First-principles data

Nb2RhB2 [P4/mnc] was studied in r2SCAN, where its modulus of rigidity (G) equals 111 GPa and its elastic modulus equals 293 GPa. ordered BeSn0.5Ge0.5P2 [Pmn21] was studied in r2SCAN, where its atomic volume equals 19 Å3/atom.